ordered Al2Ge0.5Si0.5Te [I-4] by HSE -> optical birefringence at a wavelength of 248 nm based on the HSE06 electronic structure 0.252, index of refraction at λ = 248 nm (HSE06) 2.66